{"compound": "a-SiO2 with an OH site density of 4.1 sites/nm²", "system": "reaction O-H* + Ru(dmpd)2 → O-Ru(dmpd)* + Hdmpd (Ru(dmpd)2 = bis(2,4-dimethylpentadienyl)ruthenium) at a full inhibitor layer of acetic acid (bound by AcOH + OH* → C2H3O2* + H2O; 3.4 per nm²), less one molecule per cell,, 1.45 nm² cell", "method": "r2SCAN+rVV10", "remark": "a spectator ligand has slipped on or left its metal; an unconfirmed saddle; one patch of a glass that a learned potential made; the slab has a lower form", "partial charge of the reacting O atom at the transition state from Bader analysis [e]": -1.49, "partial charge of the reacting H atom at the transition state from Bader analysis [e]": 0.40, "partial charge of the reacting Ru atom at the transition state from Bader analysis [e]": 0.93, "partial charge of the reacting C atom at the transition state from Bader analysis [e]": -0.24}